Li2ZnS2 (#160), spin polarization neglected; DFT (r2SCAN); calculated VBM–CBM gap: 3.02 eV
KZnH3 (#221); hybrid DFT (HSE06); calculated VBM–CBM gap: 0.00 eV
KCoF4 (#25); hybrid DFT (HSE06); calculated VBM–CBM gap: 3.11 eV
K2Hg2MnS4 (#15); DFT (r2SCAN); calculated VBM–CBM gap: 1.70 eV
CsCaCo4As4 (#123); DFT (r2SCAN); calculated VBM–CBM gap: 0.00 eV
CuGaTeI (#156); r²SCAN+rVV10; calculated VBM–CBM gap: 0.27 eV
MgZnS2 (Pna21); DFT-PBE; calculated VBM–CBM gap: 2.76 eV
Ga2(BO3)F3 (#150); hybrid DFT (HSE06); calculated VBM–CBM gap: 6.32 eV
Cr2B2O5 (#2); r²SCAN+U+rVV10; calculated VBM–CBM gap: 2.07 eV
YBS3 (#167); DFT (r2SCAN); calculated VBM–CBM gap: 2.53 eV
protactinium(V) fluoride (PaF5) (#97); hybrid DFT (HSE06); calculated VBM–CBM gap: 4.55 eV
potassium tetrachloromanganate(II) (K2MnCl4) (#11); r²SCAN+U+rVV10; calculated VBM–CBM gap: 4.59 eV